Simulation summary

## InTa3, (110) thin film, about 7 Å thick, with Mg for the outermost In
hybrid DFT (HSE06) results
work function Φ: 4.8 eV

## Ir2I5Br in Cm
r2SCAN+rVV10 results
mean I–neighbor distance (2 nearest neighbors): 2.661 Å
mean Br–neighbor distance (2 nearest neighbors): 2.548 Å

## NaSe2 in #122, magnesium atom occupying a sodium lattice site (Mg(Na)) (site 1 of 2), 1 in 16
DFT (LDA) results
remark: doubtful: it includes the strain energy of another functional's geometry
substitutional energy: -0.1 eV

## CdCu2SiS3Te in #8, bismuth atom occupying a sulfur lattice site (Bi(S)) (site 1 of 2), 1 in 12
DFT (r2SCAN) results
total magnetic moment per cell: 1 μ_B
maximum local spin moment: 0.195 μ_B

## PdMoHf4 in #123
DFT (r2SCAN) results
heat of formation: -0.2 eV per atom

## Al3Ga3N4As2 in #156, lead atom occupying an aluminum lattice site (Pb(Al)) (next to 3 N), 1 in 9
DFT (r2SCAN) results
unit-cell edge length a: 3.436 Å
c lattice constant: 17.37 Å
average nearest-neighbor distance at the 3-coordinate dopant site: 2.564 Å
per-atom volume change ΔV/V0: 3.812 %

## Ga3Pt4CaSr2 in #21, gold atom occupying a platinum lattice site (Au(Pt)) (site 3 of 3), 1 in 12
DFT-PBEsol results
average DOS within approximately ±0.4 eV of the Fermi level: 0.488 states/eV per atom

## In2Al2PSb3 in Cmm2
HSE12 results
hole effective mass (harmonic mean over directions): 0.172 m_e

## NiCu5 in Amm2
DFT-PBEsol results
volume per atom: 11 Å³ per atom

## CrNdO4 in #141
hybrid DFT (HSE06) results
net magnetization: 0.7 μB per atom

## ZnCd3Se2Te2 in #6, indium atom occupying a cadmium lattice site (In(Cd)) (site 2 of 3), 1 in 12
DFT-PBEsol results
substitutional energy: 0.9 eV

## PuZnPd in Imma
PBEsol+SOC results
net magnetization: 1.7 μB per atom